Simulation summary

amorphous SiO$_{2}$ film surface with an areal OH density of 4.1/nm², reaction O-H* + MoOF4 → O-MoOF3* + HF at a full inhibitor layer of acetic acid (bound by AcOH + OH* → C2H3O2* + H2O; 3.4 per nm²), less one molecule per cell,, 1.45 nm² surface unit cell, gas-phase pressure of 10 Pa by transition-state theory on rev-vdW-DF2//r2SCAN+rVV10 (remark: not checked against measurements; one patch of a glass that a learned potential made; the slab has a lower form; with estimated vibrations) => log10 of the net rate per site in s⁻¹, ignoring competing reactions (250 °C) -2.3, log10 of the net rate per site in s⁻¹, ignoring competing reactions (400 °C) -2.0, log10 of the net rate per site in s⁻¹, ignoring competing reactions (550 °C) -1.7
amorphous Al$_{2}$O$_{3}$ film surface with an areal OH density of 7.2/nm², reaction MoOCl4 → MoOCl3* + Cl*, 1.11 nm² surface unit cell, gas-phase pressure of 10 Pa by transition-state theory on optB88-vdW//r2SCAN+rVV10 (remark: r2SCAN+rVV10 missed its lab check on sticking probabilities; includes a surface proton's move; one patch of a glass that a learned potential made; the product can fall back, so it assumes a further step that takes 1 s; the saddle may be that of another motion; the slab has a lower form; with estimated vibrations) => log10 of the net rate per site in s⁻¹, ignoring competing reactions (150 °C) -1.8, log10 of the net rate per site in s⁻¹, ignoring competing reactions (250 °C) -1.8, log10 of the net rate per site in s⁻¹, ignoring competing reactions (350 °C) -3.5, log10 of the net rate per site in s⁻¹, ignoring competing reactions (450 °C) -4.9
bare Mo(110), reaction MoCl5 → MoCl4* + Cl* at a full inhibitor layer of benzenethiol (bound by PhSH → C6H5* + S* + ½ H2; 2.0 per nm²), 1.54 nm² cell, gas at 10 Pa by transition-state theory on rev-vdW-DF2//r2SCAN+rVV10 (remark: not checked against measurements; an upper limit; other bonds change too; the inhibitors move aside, over an unknown barrier; with estimated vibrations) => log10 of the net rate per site in s⁻¹, ignoring competing reactions (250 °C) 4.1, log10 of the net rate per site in s⁻¹, ignoring competing reactions (400 °C) 4.1, log10 of the net rate per site in s⁻¹, ignoring competing reactions (550 °C) 4.0
clean tungsten (110) surface, reaction [C6H13S]* + HfCl4 → Cl* + [C6H13S]HfCl3 at a full inhibitor layer of hexanethiol (bound by HexSH → C6H13S* + ½ H2; 6.1 per nm²), 1.48 nm² surface unit cell, gas-phase pressure of 10 Pa by transition-state theory on rev-vdW-DF2//r2SCAN+rVV10 (remark: not checked against measurements; a higher saddle may lie on the way; an unconfirmed saddle; with estimated vibrations) => log10 of the net rate per site in s⁻¹, ignoring competing reactions (150 °C) -29.2, log10 of the net rate per site in s⁻¹, ignoring competing reactions (250 °C) -23.8, log10 of the net rate per site in s⁻¹, ignoring competing reactions (350 °C) -20.1
amorphous MoO3 with 4.1 OH per nm² (a model of molybdenum's native oxide), reaction hexyne → C6H10* (in which its C bonds to the surface's O; hexyne = 3-hexyne), 1.46 nm² cell, gas at 10 Pa by transition-state theory on r2SCAN+rVV10 (remark: this method missed its lab check on sticking probabilities; one patch of a glass that a learned potential made; the path was followed in a higher electronic state; with estimated vibrations) => log10 of the net rate per site in s⁻¹, ignoring competing reactions (150 °C) -8.0, log10 of the net rate per site in s⁻¹, ignoring competing reactions (250 °C) -6.6, log10 of the net rate per site in s⁻¹, ignoring competing reactions (350 °C) -5.7, log10 of the net rate per site in s⁻¹, ignoring competing reactions (450 °C) -4.9
amorphous TiO$_{2}$ film surface with an areal OH density of 4.1/nm², reaction OH* + aniline → NHPh* + H2O, 1.46 nm² surface unit cell, gas-phase pressure of 10 Pa by transition-state theory on HSE06-D3(BJ)//r2SCAN+rVV10 (remark: r2SCAN+rVV10 missed its lab check on sticking probabilities; one patch of a glass that a learned potential made) => log10 of the net rate per site in s⁻¹, ignoring competing reactions (150 °C) 1.2, log10 of the net rate per site in s⁻¹, ignoring competing reactions (250 °C) 2.5, log10 of the net rate per site in s⁻¹, ignoring competing reactions (350 °C) 2.0, log10 of the net rate per site in s⁻¹, ignoring competing reactions (450 °C) 1.6
OH-terminated wurtzite ZnO(0001) with a bridging hydroxyl density of 5.6 nm⁻², reaction aniline → NHPh* + H* (by N-H scission), 1.08 nm² surface unit cell, gas-phase pressure of 10 Pa by transition-state theory on r2SCAN+rVV10 (remark: this method missed its lab check on sticking probabilities; includes a rearrangement of the surface; the polar slab has an unscreened field; the product can fall back, so it assumes a further step that takes 1 s) => log10 of the net rate per site in s⁻¹, ignoring competing reactions (150 °C) -3.5, log10 of the net rate per site in s⁻¹, ignoring competing reactions (250 °C) -2.9, log10 of the net rate per site in s⁻¹, ignoring competing reactions (350 °C) -3.7, log10 of the net rate per site in s⁻¹, ignoring competing reactions (450 °C) -5.1
clean copper (111) surface, reaction Hf(OtBu)4 → C16H35HfO4* + H* (by C-H scission; Hf(OtBu)4 = tetrakis(tert-butoxo)hafnium) at a full inhibitor layer of aniline (bound by aniline → C6H6N* + ½ H2; 5.4 per nm²), less one molecule per cell,, 1.48 nm² surface unit cell, gas-phase pressure of 10 Pa by transition-state theory on optB88-vdW//r2SCAN+rVV10 (remark: not checked against measurements; assumes that the H is carried off; with estimated vibrations) => log10 of the net rate per site in s⁻¹, ignoring competing reactions (150 °C) -29.2, log10 of the net rate per site in s⁻¹, ignoring competing reactions (250 °C) -24.7, log10 of the net rate per site in s⁻¹, ignoring competing reactions (350 °C) -21.5
clean TiN(100) surface, reaction toluidine → C7H8N* + H* (by N-H scission, with the H going to the surface's N; toluidine = p-toluidine), 1.16 nm² surface unit cell, gas-phase pressure of 10 Pa by transition-state theory on rev-vdW-DF2//r2SCAN+rVV10 (remark: this method missed its lab check on sticking probabilities; the product can fall back, so it assumes a further step that takes 1 s; with estimated vibrations) => log10 of the net rate per site in s⁻¹, ignoring competing reactions (150 °C) -8.3, log10 of the net rate per site in s⁻¹, ignoring competing reactions (250 °C) -9.0, log10 of the net rate per site in s⁻¹, ignoring competing reactions (350 °C) -9.8, log10 of the net rate per site in s⁻¹, ignoring competing reactions (450 °C) -10.4
hydroxylated m-ZrO$_{2}$(-111) with 4.5 bridging OH/nm², reaction [C4H11O3P]* + Ru(tmm)(CO)3 → [C4H11O3P]Ru(tmm)(CO)2* + CO (Ru(tmm)(CO)3 = tricarbonyl(trimethylenemethane)ruthenium) at a full inhibitor layer of butylphosphonic acid (bound by BuPO3H2 + OH* → PC4H10O3* + H2O; 4.5 per nm²), 1.33 nm² surface unit cell, gas-phase pressure of 10 Pa by transition-state theory on rev-vdW-DF2//r2SCAN+rVV10 (remark: not checked against measurements; an unconfirmed saddle; the reference layer relaxed to a lower form; the separated products may be too high; with estimated vibrations) => log10 of the net rate per site in s⁻¹, ignoring competing reactions (150 °C) -24.5, log10 of the net rate per site in s⁻¹, ignoring competing reactions (250 °C) -19.7, log10 of the net rate per site in s⁻¹, ignoring competing reactions (350 °C) -16.5
clean ruthenium (0001) surface, reaction Ru(PhEt)(Et-chd) → Ru(PhEt)* + Et-chd* (Ru(PhEt)(Et-chd) = (1-ethyl-1,4-cyclohexadiene)(ethylbenzene)ruthenium) at a full inhibitor layer of butylphosphonic acid (bound by BuPO3H2 → PC4H10O3* + ½ H2; 5.7 per nm²), less one molecule per cell,, 1.57 nm² surface unit cell, gas-phase pressure of 10 Pa by transition-state theory on optB88-vdW//r2SCAN+rVV10 (remark: not checked against measurements; from a constrained structure, not a true saddle; its electronic state is in doubt; the final products' energy is unknown; the inhibitors move aside, over an unknown barrier; the reference layer relaxed to a lower form; with estimated vibrations) => log10 of the net rate per site in s⁻¹, ignoring competing reactions (150 °C) -84.2, log10 of the net rate per site in s⁻¹, ignoring competing reactions (250 °C) -68.2, log10 of the net rate per site in s⁻¹, ignoring competing reactions (350 °C) -57.2
clean cobalt (0001) surface, reaction [C6H5N]H* + CoCp2 → [C6H5N]Co(C5H5)* + CpH (CoCp2 = bis(cyclopentadienyl)cobalt) at a full inhibitor layer of aniline (bound by aniline → C6H6N* + ½ H2; 2.0 per nm²), less one molecule per cell,, 1.47 nm² surface unit cell, gas-phase pressure of 10 Pa by transition-state theory on r2SCAN+rVV10 (remark: not checked against measurements; a structure isn't fully relaxed; from a constrained structure, not a true saddle; the final products' energy is unknown; with estimated vibrations) => log10 of the net rate per site in s⁻¹, ignoring competing reactions (150 °C) -24.5, log10 of the net rate per site in s⁻¹, ignoring competing reactions (250 °C) -20.1, log10 of the net rate per site in s⁻¹, ignoring competing reactions (350 °C) -17.1
β-Si3N4(0001) with 6.0 Si-H and 6.0 NH per nm², reaction Si-H* + SiMe3(NMe2) → Si-SiMe3* + HNMe2 (SiMe3(NMe2) = (dimethylamino)trimethylsilane), 1.50 nm² cell, gas at 10 Pa by transition-state theory on ωB97M-V//r2SCAN+rVV10 (remark: r2SCAN+rVV10 missed its lab check on sticking probabilities; with estimated vibrations) => log10 of the net rate per site in s⁻¹, ignoring competing reactions (150 °C) -27.7, log10 of the net rate per site in s⁻¹, ignoring competing reactions (250 °C) -23.3, log10 of the net rate per site in s⁻¹, ignoring competing reactions (350 °C) -20.4, log10 of the net rate per site in s⁻¹, ignoring competing reactions (450 °C) -18.2
amorphous HfO2 with 6.7 OH per nm², reaction [C4H9S]* + Hf(MeCp)2Me2 → Me* + [C4H9S]Hf(MeCp)2Me (Hf(MeCp)2Me2 = dimethylbis(methylcyclopentadienyl)hafnium) at a full inhibitor layer of butanethiol (bound by BuSH + OH* → C4H9S* + H2O; 3.3 per nm²), 1.19 nm² cell, gas at 10 Pa by transition-state theory on rev-vdW-DF2//r2SCAN+rVV10 (remark: not checked against measurements; an unconfirmed saddle; in the adsorbed product the ligand only bridges to the surface; one patch of a glass that a learned potential made; the separated products may be too high; with estimated vibrations) => log10 of the net rate per site in s⁻¹, ignoring competing reactions (150 °C) -14.3, log10 of the net rate per site in s⁻¹, ignoring competing reactions (250 °C) -12.2, log10 of the net rate per site in s⁻¹, ignoring competing reactions (350 °C) -10.8
model native oxide of W: a-WO$_{3}$, 4.1 OH nm⁻², reaction HfCp(OMe)3 → Hf(C5H5)(OMe)2* + OMe* (HfCp(OMe)3 = (cyclopentadienyl)trimethoxohafnium), 1.46 nm² surface unit cell, gas-phase pressure of 10 Pa by transition-state theory on ωB97M-V//r2SCAN+rVV10 (remark: r2SCAN+rVV10 missed its lab check on sticking probabilities; a lower path may exist; a structure isn't fully relaxed; one patch of a glass that a learned potential made; other bonds change too; the adsorbed molecule has a nearly broken bond; the product can fall back, so it assumes a further step that takes 1 s; with estimated vibrations) => log10 of the net rate per site in s⁻¹, ignoring competing reactions (150 °C) -4.5, log10 of the net rate per site in s⁻¹, ignoring competing reactions (250 °C) -4.6, log10 of the net rate per site in s⁻¹, ignoring competing reactions (350 °C) -6.8, log10 of the net rate per site in s⁻¹, ignoring competing reactions (450 °C) -8.5
native copper oxide modeled as Cu$_{2}$O(100) with 5.6 bridging OH nm⁻², reaction O-H* + Ru(tmm)(CO)3 → O-Ru(CO)3(tmm·H)* (Ru(tmm)(CO)3 = tricarbonyl(trimethylenemethane)ruthenium) at a full inhibitor layer of aniline (bound by aniline + OH* → C6H6N* + H2O; 4.2 per nm²), less one molecule per cell,, 1.43 nm² surface unit cell, gas-phase pressure of 10 Pa by transition-state theory on r2SCAN+rVV10 (remark: not checked against measurements; from a constrained structure, not a true saddle; the product can fall back, so it assumes a further step that takes 1 s; with estimated vibrations) => log10 of the net rate per site in s⁻¹, ignoring competing reactions (150 °C) -18.3, log10 of the net rate per site in s⁻¹, ignoring competing reactions (250 °C) -17.5, log10 of the net rate per site in s⁻¹, ignoring competing reactions (350 °C) -16.9